DFT-r2SCAN predicts that Ti₃TaCo₄ (#166) has a net spin moment of 0.58 μB/atom. r2SCAN with spin–orbit coupling predicts that RbK₂YV₂O₈ (#164) has a spin-orbit-induced spin splitting in the valence band of 0.00 meV, a valence-band spin-splitting constant of 0.00 eV Å, a CB spin splitting of 0.00 meV and a spin-splitting coefficient α for conduction electrons of 0.00 eV Å. DFT-r2SCAN predicts that the 193Ir Mössbauer spectrum of Zr2Mn3Ir (R-3m) has a chemical isomer shift of Ir relative to iridium metal of 1.55 mm/s. DFT-r2SCAN gives Ti₆FeZn₅ (#71) a ΔEf of -0.21 eV per atom. DFT-HSE06 gives KNa₂NpCl₆ (#146) a computed band-gap energy of 3.85 eV. DFT-r2SCAN gives Ba₂Al₇Si (#115) an imaginary dielectric function ε2 (interband only) at 0.5 eV of 31, an imaginary dielectric function ε2 (interband only) at 0.75 eV of 28, an imaginary dielectric function ε2 (interband only) at 1 eV of 24, an imaginary dielectric function ε2 (interband only) at 1.25 eV of 24, an imaginary dielectric function ε2 (interband only) at 1.5 eV of 26 and an imaginary dielectric function ε2 (interband only) at 2 eV of 30. DFT-r2SCAN gives CuAg₂Au₈ (#12) an EFG tensor eigenvalue Vzz for Ag of -1.05 ×10²¹ V/m² and an EFG asymmetry parameter η at the Ag site of 0.26. DFT-HSE06 gives IrAsS (Pca21) a computed smallest direct gap of 3.06 eV, a computed Eg^SOC of 2.21 eV and a computed smallest direct gap including spin–orbit coupling (SOC) of 2.99 eV.